DFT results

We ran HSE06 hybrid DFT on InLaS2 in No. 194 and found that its theoretical density is 4.531 g cm⁻³, its mean NN distance is 2.993 Å, its lattice parameter a is 4.237 Å, its c is 14.99 Å and its mean bond length between the La site and its 6 nearest neighbours is 2.895 Å.
We ran r2SCAN meta-GGA on Lu2Si2S7 in No. 12 and found that its theoretical density is 4.030 g cm⁻³, its mean NN distance is 2.212 Å, its lattice parameter a is 8.544 Å, its b lattice parameter is 10.67 Å, its c is 5.832 Å and its conventional unit cell angle β is 102.3 °.